Computed values

DFT-HSE06 run on Mg₂Ta₂O₇ in C2/m, uniaxial strain ε = -1% along [100] finished: photon energy at which the absorption coefficient reaches 10 μm⁻¹ = 6.102 eV, optical reflectance for 589 nm light = 8.908 %, n(589 nm) = 1.851, extinction coefficient at 589 nm = 0.000, n(193 nm) = 2.527, extinction coefficient at 193 nm = 0.467
rev-vdW-DF2 run on YInCl6 in C2/c finished: photon energy at which the absorption coefficient reaches 10 μm⁻¹ = 3.951 eV, optical reflectance for 589 nm light = 10.99 %, n(589 nm) = 1.992, extinction coefficient at 589 nm = 0.000, n(193 nm) = 2.098, extinction coefficient at 193 nm = 0.716
PBE0 run on Zn2In2As2SeS in Pm, +3.38% shear strain between [100] and [010] finished: photon energy at which the absorption coefficient reaches 10 μm⁻¹ = 3.200 eV, optical reflectance for 589 nm light = 24.16 %, n(589 nm) = 2.929, extinction coefficient at 589 nm = 0.104, n(193 nm) = 2.509, extinction coefficient at 193 nm = 2.519
M06-SX run on CuGaSe₂ in P4₂/m finished: photon energy at which the absorption coefficient reaches 10 μm⁻¹ = 4.178 eV, optical reflectance for 589 nm light = 15.17 %, n(589 nm) = 2.276, extinction coefficient at 589 nm = 0.000, n(193 nm) = 2.666, extinction coefficient at 193 nm = 1.028 [experimental value: CuGaSe2 (chalcopyrite, I-42d): refractive index = 2.72]
DFT-HSE06 run on ordered Mg₀.₅Hg₀.₂₅Zn₀.₂₅S in Cm finished: photon energy at which the absorption coefficient reaches 10 μm⁻¹ = 3.491 eV, optical reflectance for 589 nm light = 15.72 %, n(589 nm) = 2.314, extinction coefficient at 589 nm = 0.000, n(193 nm) = 2.771, extinction coefficient at 193 nm = 0.851
DFT-PBEsol run on Bi₂TeO₆ in Cmce, P = 6 GPa finished: photon energy at which the absorption coefficient reaches 10 μm⁻¹ = 2.692 eV, optical reflectance for 589 nm light = 21.81 %, n(589 nm) = 2.751, extinction coefficient at 589 nm = 0.044, n(193 nm) = 2.544, extinction coefficient at 193 nm = 1.459
DFT-HSE06 run on Mg₂La₃YO₈ in Amm2 finished: photon energy at which the absorption coefficient reaches 10 μm⁻¹ = 6.060 eV, optical reflectance for 589 nm light = 12.95 %, n(589 nm) = 2.124, extinction coefficient at 589 nm = 0.000, n(193 nm) = 3.073, extinction coefficient at 193 nm = 0.397
DFT (LDA) run on BeCaO2 in I-42d, +1.5% biaxial strain in the (001) plane finished: photon energy at which the absorption coefficient reaches 10 μm⁻¹ = 5.627 eV, optical reflectance for 589 nm light = 10.95 %, n(589 nm) = 1.989, extinction coefficient at 589 nm = 0.000, n(193 nm) = 2.551, extinction coefficient at 193 nm = 0.673